Computed values

orthorhombic LaIrGa₃ (space group Fmm2, No. 42); DFT (r2SCAN); lattice constant a 6.163 Å; lattice constant b 6.154 Å; lattice constant c 10.49 Å; density 9.015 g/cm³; mean distance to the nearest neighbour 2.617 Å; mean distance from La to its 16 nearest neighbours 3.363 Å
tetragonal Ti₂Ir₂NiCuGa₂ (space group P-4m2, No. 115); DFT (r2SCAN); lattice constant a 4.267 Å; lattice constant c 6.044 Å
Sc2AsTe (space group R-3m), Br substituting for Te, 1 in 7; DFT (r2SCAN); lattice constant a 3.974 Å; lattice constant c 20.06 Å; mean distance from the doped site to its 6 nearest neighbours 3.056 Å; change in volume per atom -0.326 %
orthorhombic La₄Ni₃Sb₈ (space group Fmm2, No. 42), Sb-site Pb (site 3 of 3), 1 in 16; DFT (r2SCAN); lattice constant a 8.867 Å; lattice constant b 8.847 Å; lattice constant c 20.03 Å; mean distance from the doped site to its 3 nearest neighbours 2.570 Å; change in volume per atom 0.382 %
alpha-molybdenum trioxide (space group Pnma, No. 62), O-site Ge (site 1 of 3), 8.33% Ge; r2SCAN+rVV10; lattice constant a 13.12 Å; lattice constant b 3.688 Å; lattice constant c 4.269 Å; mean distance from the doped site to its nearest neighbour 2.155 Å; change in volume per atom 4.336 %
cubic MgPd₂Ga (space group Fm-3m, No. 225); DFT (r2SCAN); lattice constant a 6.199 Å
trigonal Zr₂TiCN₂ (space group P3m1, No. 156); DFT (r2SCAN); lattice constant a 3.207 Å; lattice constant c 7.782 Å
tetragonal ScZr₄Zn₅ (space group P4/mmm, No. 123); DFT (r2SCAN); lattice constant a 3.313 Å; lattice constant c 16.72 Å
tetragonal SrAgZnSi₂ (space group I-4m2, No. 119), Zn-site In, 1 in 5; DFT (r2SCAN); lattice constant a 4.350 Å; lattice constant c 10.55 Å; mean distance from the doped site to its 4 nearest neighbours 2.713 Å; change in volume per atom 2.064 %
cubic Co₃AuN (space group Pm-3m, No. 221); DFT (r2SCAN); lattice constant a 3.823 Å
monoclinic Fe₃Co₄Pt₃Ni₂ (space group Pm, No. 6), Ni-site Cu (13-fold site), 1 in 6; DFT (r2SCAN); lattice constant a 6.454 Å; lattice constant b 2.813 Å; lattice constant c 8.377 Å; mean distance from the doped site to its 13 nearest neighbours 2.650 Å; change in volume per atom 0.222 %
tetragonal BaRhAl₆ (space group P4/mmm, No. 123); DFT (r2SCAN); lattice constant a 4.365 Å; lattice constant c 8.597 Å
YRuPbSi (space group P21/m); DFT (r2SCAN); lattice constant a 4.488 Å; lattice constant b 4.255 Å; lattice constant c 8.825 Å; density 8.442 g/cm³; mean distance to the nearest neighbour 2.580 Å; mean distance from Y to its 14 nearest neighbours 3.275 Å
tetragonal Zr₃NbCu₂ (space group P4/mmm, No. 123); DFT (r2SCAN); lattice constant a 3.284 Å; lattice constant c 10.23 Å; density 7.429 g/cm³; mean distance to the nearest neighbour 2.861 Å; shortest distance between two atoms 2.841 Å
orthorhombic TaMo₃Se₈ (space group Imm2, No. 44), Mo-site Bi (site 2 of 2), 1 in 6; r2SCAN+D3(BJ); lattice constant a 3.450 Å; lattice constant b 25.45 Å; lattice constant c 5.983 Å; mean distance from the doped site to its 6 nearest neighbours 2.756 Å; change in volume per atom 5.165 %
orthorhombic barium titanate, Ti-site In, 1 in 8; DFT (r2SCAN); lattice constant a 4.004 Å; lattice constant b 5.749 Å; lattice constant c 5.771 Å; mean distance from the doped site to its 6 nearest neighbours 2.156 Å; change in volume per atom 2.003 %
LiGa23Ge3 (space group C2); DFT (PBEsol); lattice constant a 8.232 Å; lattice constant b 15.62 Å; lattice constant c 8.330 Å
V3CrMn (space group C2/c); DFT (r2SCAN); lattice constant a 4.095 Å; lattice constant b 14.54 Å; lattice constant c 4.070 Å
La2Pt3Zn2 (space group P21/m), Li substituting for Zn, 1 in 8; DFT (r2SCAN); lattice constant a 4.132 Å; lattice constant b 7.473 Å; lattice constant c 9.734 Å; mean distance from the doped site to its 10 nearest neighbours 2.909 Å; change in volume per atom -0.110 %
cubic EuCu₃Mn₄O₁₂ (space group Im-3, No. 204); DFT (PBEsol) (remark: not the ground state); lattice constant a 7.187 Å
LiLa2FeO6 (space group R-3), Mo substituting for Fe, 1 in 4; DFT (r2SCAN) (remark: not the ground state); lattice constant a 5.482 Å; lattice constant c 13.22 Å; mean distance from the doped site to its 6 nearest neighbours 1.906 Å; change in volume per atom 2.243 %
Mg2NiCu (space group Fm-3m); DFT (r2SCAN); lattice constant a 6.128 Å
tetragonal V₄Rh₄Co (space group I4/mmm, No. 139); DFT (r2SCAN); lattice constant a 8.039 Å; lattice constant c 3.647 Å; density 9.501 g/cm³; mean distance to the nearest neighbour 2.572 Å; shortest distance between two atoms 2.570 Å
rhombohedral Sc₄CoPd₂Zn (space group R-3m, No. 166); DFT (r2SCAN); lattice constant a 4.603 Å; lattice constant c 22.66 Å; density 6.196 g/cm³; mean distance to the nearest neighbour 2.748 Å; shortest distance between two atoms 2.712 Å